Simulation summary

With transition-state theory on HSE06-D3(BJ)//r²SCAN+rVV10, we obtain for the reaction Ru(tmm)(CO)3 → Ru(tmm)(CO)2* + CO (Ru(tmm)(CO)3 = tricarbonyl(trimethylenemethane)ruthenium) at a full inhibitor layer of butanethiol (bound by BuSH + NH2* → C4H9S* + NH3; 3.4 per nm²) on NH2/H-terminated Si(100)-(2×1) (one of each per dimer, all NH2 on the same side of the dimer row) (1.18 nm² periodic slab, gas held at 10 Pa) (remark: not checked against measurements; a higher saddle may lie on the way; with estimated vibrations) a lg(k/s⁻¹) for the reaction starting from the adsorbed state, 250 °C of -9.4.
Calculations on the reaction [C8H17S]* + Hf(NMe2)4 → NMe2* + [C8H17S]Hf(NMe2)3 (Hf(NMe2)4 = tetrakis(dimethylamido)hafnium) at a full inhibitor layer of 1-octanethiol (bound by OctSH → C8H17S* + ½ H2; 5.7 per nm²) on clean (0001) surface of ruthenium (1.57 nm² periodic slab, gas held at 10 Pa) with transition-state theory on rev-vdW-DF2//r²SCAN+rVV10 (remark: not checked against measurements; an inhibitor lifts off the surface, over an unknown barrier; from a constrained structure, not a true saddle; with estimated vibrations) yield a lg(k/s⁻¹) for the reaction starting from the adsorbed state, 250 °C of -75.6.
With transition-state theory on optB88-vdW//r²SCAN+rVV10, we obtain for the reaction MoO2Cl* + H2 → MoHOCl(OH)* on wurtzite CoO(0001) with 5.7 bridging OH per nm² (a model of cobalt's native oxide), carrying the product of MoO2Cl2 → MoO2Cl* + Cl* (1.40 nm² periodic slab, gas held at 10 Pa) (remark: not checked against measurements; other bonds change too; this method nearly closes the oxide's gap; with estimated vibrations) a lg(k/s⁻¹) for the reaction starting from the adsorbed state, 250 °C of -4.2.
Calculations on the reaction Ru(dmpd)2 → Ru(dmpd)* + dmpd* (Ru(dmpd)2 = bis(2,4-dimethylpentadienyl)ruthenium) on amorphous Al2O3 with 7.2 OH/nm² (2.22 nm² periodic slab, gas held at 10 Pa) with transition-state theory on optB88-vdW//r²SCAN+rVV10 (remark: r2SCAN+rVV10 missed its lab check on sticking probabilities; a higher saddle may lie on the way; an approximate top, which may be no true saddle; one patch of a glass that a learned potential made; other bonds change too; the slab has a lower form; with estimated vibrations) yield a lg(k/s⁻¹) for the reaction starting from the adsorbed state, 250 °C of -14.6.
Calculations on the reaction [Cl]* + Hf(NMe2)4 → NMe2* + [Cl]Hf(NMe2)3 (Hf(NMe2)4 = tetrakis(dimethylamido)hafnium) at a full inhibitor layer of dichlorodimethylsilane (bound by SiMe2Cl2 → SiC2H6* + 2 Cl*; 2.0 per nm²) on bare W(110) (1.48 nm² cell, gas at 10 Pa) with transition-state theory on optB88-vdW//r²SCAN+rVV10 (remark: not checked against measurements; from a constrained structure, not a true saddle; with estimated vibrations) yield a lg(k/s⁻¹) for the reaction starting from the adsorbed state, 250 °C of 1.3.
With transition-state theory on HSE06-D3(BJ)//r²SCAN+rVV10, we obtain for the reaction Ru(dmbd)(CO)2* + H2 → Ru(dmbd)(CO)(H2)* + CO on amorphous HfO2 with 6.7 OH per nm², carrying the product of Ru(dmbd)(CO)3 → Ru(dmbd)(CO)2* + CO (1.19 nm² cell, gas at 10 Pa) (remark: not checked against measurements; one patch of a glass that a learned potential made; the ligand could probably leave far faster unaided; the precursor's own reaction is doubtful; with estimated vibrations) a lg(k/s⁻¹) for the reaction starting from the adsorbed state, 250 °C of -3.8.
With transition-state theory on rev-vdW-DF2//r²SCAN+rVV10, we obtain for the reaction LaCp3 → La(C5H5)2* + C5H5* (LaCp3 = tris(cyclopentadienyl)lanthanum) on bare (100) face of TiN (1.16 nm² periodic slab, gas held at 10 Pa) (remark: this method missed its lab check on sticking probabilities; crowded by its periodic images; the path was followed in a higher electronic state; with estimated vibrations) a lg(k/s⁻¹) for the reaction starting from the adsorbed state, 250 °C of 10.2.
Calculations on the reaction Hf(NMe2)4 → Hf(NMe2)3* + NMe2* (Hf(NMe2)4 = tetrakis(dimethylamido)hafnium) at a full inhibitor layer of butanal (bound by butanal → C4H7O* + ½ H2; 6.1 per nm²) on clean (0001) surface of cobalt (1.47 nm² periodic slab, gas held at 10 Pa) with transition-state theory on optB88-vdW//r²SCAN+rVV10 (remark: not checked against measurements; a structure isn't fully relaxed; from a constrained structure, not a true saddle; with estimated vibrations) yield a lg(k/s⁻¹) for the reaction starting from the adsorbed state, 250 °C of -48.3.
Calculations on the reaction Si-H* + GeCl4 → Si-GeCl3* + HCl on H-terminated Si0.5Ge0.5(100)-(2×1) (one H per dimer atom) (1.22 nm² periodic slab, gas held at 10 Pa) with transition-state theory on rev-vdW-DF2//r²SCAN+rVV10 (remark: this method missed its lab check on sticking probabilities; one random arrangement of the alloy; other bonds change too; with estimated vibrations) yield a lg(k/s⁻¹) for the reaction starting from the adsorbed state, 250 °C of -1.1.
With transition-state theory on optB88-vdW//r²SCAN+rVV10, we obtain for the reaction F* + Hf(MeCp)2Me(OMe) → OMe* + Hf(MeCp)2MeF (Hf(MeCp)2Me(OMe) = methoxo(methyl)bis(methylcyclopentadienyl)hafnium) on Si3N4 (amorphous, 4.3 F and 4.3 NH per nm² of surface) (1.16 nm² periodic slab, gas held at 10 Pa) (remark: r2SCAN+rVV10 missed its lab check on sticking probabilities; a higher saddle may lie on the way; its edge-sharing tetrahedra may be unusually reactive; one patch of a glass that a learned potential made; the slab has a lower form) a lg(k/s⁻¹) for the reaction starting from the adsorbed state, 250 °C of -0.1.
With transition-state theory on rev-vdW-DF2//r²SCAN+rVV10, we obtain for the reaction [C4H9S]* + AlH3(NMe3) → [C4H9S]AlH3* + NMe3 (AlH3(NMe3) = trihydrido(trimethylamine)aluminium) at a full inhibitor layer of butanethiol (bound by BuSH → C4H9S* + ½ H2; 6.1 per nm²) on clean (111) surface of copper (1.48 nm² periodic slab, gas held at 10 Pa) (remark: not checked against measurements; a higher saddle may lie on the way; with estimated vibrations) a lg(k/s⁻¹) for the reaction starting from the adsorbed state, 250 °C of -12.3.
Calculations on the reaction O-[C5H13O2Si]* + HfCl4 → O-HfCl3* + [C5H13O2Si]Cl at a full inhibitor layer of trimethoxy(propyl)silane (bound by Si(nPr)(OMe)3 + H* → SiC5H13O2* + CH4O; 2.0 per nm²), less one molecule per cell, on amorphous WO3 with an OH density of 4.1 nm⁻², as a model of native W oxide (1.46 nm² periodic slab, gas held at 10 Pa) with transition-state theory on rev-vdW-DF2//r²SCAN+rVV10 (remark: not checked against measurements; a higher saddle may lie on the way; an unconfirmed saddle; one patch of a glass that a learned potential made; with estimated vibrations) yield a lg(k/s⁻¹) for the reaction starting from the adsorbed state, 250 °C of -11.0.
With transition-state theory on HSE06-D3(BJ)//r²SCAN+rVV10, we obtain for the reaction Ru(acac)2(CO)2 → RuC12H14O6* (in which its C bonds to the surface's O; Ru(acac)2(CO)2 = bis(acetylacetonato)dicarbonylruthenium) on hydroxylated (-111) surface of monoclinic ZrO2, with 4.5 bridging OH groups per nm² (1.33 nm² periodic slab, gas held at 10 Pa) (remark: r2SCAN+rVV10 missed its lab check on sticking probabilities; crowded by its periodic images; includes a rearrangement of the surface; the adsorbed molecule has a nearly broken bond; the saddle may be that of another motion; with estimated vibrations) a lg(k/s⁻¹) for the reaction starting from the adsorbed state, 250 °C of -11.7.
With transition-state theory on rev-vdW-DF2//r²SCAN+rVV10, we obtain for the reaction MoO2Br* + H2 → MoHOBr(OH)* on disordered RuO2 layer on Ru(0001), with 3.8 OH per nm² (a model of ruthenium's native oxide), carrying the product of O-H* + MoO2Br2 → O-MoO2Br* + HBr (1.57 nm² periodic slab, gas held at 10 Pa) (remark: not checked against measurements; its electronic state is in doubt; one patch of a glass that a learned potential made; with estimated vibrations) a lg(k/s⁻¹) for the reaction starting from the adsorbed state, 250 °C of -1.3.
With transition-state theory on HSE06-D3(BJ)//r²SCAN+rVV10, we obtain for the reaction O-H* + Ru(tmm)(CO)3 → O-Ru(CO)3(tmm·H)* (Ru(tmm)(CO)3 = tricarbonyl(trimethylenemethane)ruthenium) at a full inhibitor layer of butylphosphonic acid (bound by BuPO3H2 + OH* → PC4H10O3* + H2O; 3.4 per nm²), less one molecule per cell, on amorphous MoO3 slab with a surface OH density of 4.1 per nm², modeling the native oxide on molybdenum (1.46 nm² periodic slab, gas held at 10 Pa) (remark: not checked against measurements; a structure isn't fully relaxed; from a constrained structure, not a true saddle; one patch of a glass that a learned potential made; the reference layer relaxed to a lower form; with estimated vibrations) a lg(k/s⁻¹) for the reaction starting from the adsorbed state, 250 °C of -1.8.
With transition-state theory on rev-vdW-DF2//r²SCAN+rVV10, we obtain for the reaction Ru(C5H5)* + H2 → RuH* + CpH on amorphous TiO2 at an OH density of 4.1 nm⁻², with the O-Ru(C5H5)* product of RuCp2 + O-H* → O-Ru(C5H5)* + CpH (1.46 nm² periodic slab, gas held at 10 Pa) (remark: not checked against measurements; a higher saddle may lie on the way; includes a rearrangement of the surface; one patch of a glass that a learned potential made; the adsorbed and transition states count from slightly different forms of the surface; the reference surface relaxed to a lower form; with estimated vibrations) a lg(k/s⁻¹) for the reaction starting from the adsorbed state, 250 °C of 0.5.